Calculated properties

Formula	Symmetry	System	Functional	Remark	Result
hexagonal Sb3Sc2ZnZr3	P6_3/mcm	-	r2SCAN+rVV10	-	bulk modulus B 109 GPa
monoclinic Ru8Sn5Ta3	C2/m	-	r2SCAN	-	bulk modulus B 187 GPa
monoclinic Cs2GaSSe4Ta	C2/m	-	DD-r2SCANH with spin-orbit coupling	-	bandgap difference (lowest direct − fundamental, DD-r2SCANH) 0.00 eV
trigonal Ca9Ir	P-3m1	-	r2SCAN	-	mass density 2.28 g/cc; energy above the lowest-energy combination of other phases 131 meV per atom; E_coh 2.60 eV per atom; density of states at the Fermi level 0.65 per eV per atom
Sr2Y3Pd9P7	P-6	(12-31) surface	r2SCAN+rVV10	-	surface energy γ 1.28 J m⁻²
Ca4Ag4Bi4Ge4(OH)3Se14Cl	P21/m	-	r2SCAN+rVV10	-	theoretical E_gap 0.83 eV
hexagonal GaN3Zr4	P6_3/mmc	-	r2SCAN	-	G 120 GPa; Young's modulus 298 GPa
tetragonal BrMgNa2Sb	P4/nmm	-	optB86b-vdW	-	heat of formation -0.95 eV per atom
Pd4InAl	Pmn21	-	r2SCAN+rVV10	-	heat of formation -0.67 eV per atom
InGaS2	R3m	-	r2SCAN+rVV10 for the defects, against the other code's G0W0 band edges	-	p-type limit of EF − EV(G0W0) 0.50 eV; E_CBM(G0W0) − EF at the n-type doping limit -0.47 eV
triclinic AlBr6Y	P-1	-	r2SCAN+U, at the ground state's structure	-	Ce(III) 5d level depth below EC (est.) 0.92 eV
La2Mn3O9	C2/m	(110) surface	r2SCAN	may be polar	surface energy γ 1.16 J m⁻²
orthorhombic FeGdO3(100) slab	-	-	r2SCAN	-	E_ads of NH3 (this calculation's functional) -1.06 eV
MnTiN2	Pna21	(100) surface	r2SCAN	-	surface energy γ 1.73 J m⁻²
trigonal FIrO15Pt7(01-11) slab	P3_1	-	r2SCAN	may be polar	surface energy γ 1.71 J m⁻²
monoclinic ISb	C2/m	-	r2SCAN+rVV10	-	heat of formation -0.22 eV per atom
trigonal InKNa2O8P2	P-3	-	G₀W₀@r2SCAN	-	theoretical QP gap at the G0W0 level 7.27 eV
In8Al4SbAs11	Cm	-	r2SCAN+rVV10	-	heat of formation -0.41 eV per atom
PbNi2V2O8	R-3	(0001) surface	r2SCAN+U	-	surface energy γ 0.32 J m⁻²
orthorhombic CsLi2NbS4	Ama2	-	r2SCAN	-	heat of formation -1.42 eV per atom
β-GaS	-	-	the study of doping limits (r2SCAN+rVV10, against HSE06's band edges)	-	p-type Fermi-level pinning energy above the valence-band maximum -0.45 eV; n-type dopability limit below the conduction-band minimum (CBM) -0.31 eV; larger of the n-type and p-type doping limits -0.31 eV
hexagonal Cu3LiMg2	P6_3/mmc	-	r2SCAN	-	net magnetic moment μ 0.00 Bohr magnetons per atom
orthorhombic CdHf2O6Sr(010) slab	Pmc2_1	-	the study of adsorption in HSE06 (starting from r2SCAN's structures)	-	HSE06-calculated fluorine adsorption energy ΔE_F 0.51 eV
tetragonal Be13C5N2	P4/mmm	neutral N vacancy	r2SCAN	-	change in total cell magnetization due to one vacancy 1 Bohr magnetons